When an O atom (bonded to 3 In and 1 Zn; 2.80 Å from the defect) at an O vacancy (charge +2; the missing O was bonded to 3 In and 1 Ga; nearest metals In at 2.2 Å, Ga at 2.4 Å, In at 2.4 Å, In at 2.6 Å and Ga at 3.4 Å) in InGaZnO4 in the amorphous state is calculated with LAK on r2SCAN geometries (remark: such values missed their lab check; a learned potential made the glass), the nuclear quadrupole coupling constant C_Q of ¹⁷O is 3.25 MHz.